Simulation summary

tetragonal SrCaHf2N4 (P4mm), biaxially strained by -0.8% in the (001) plane | r2SCAN+D3(BJ) | computed minimum vertical band gap: 2.119 eV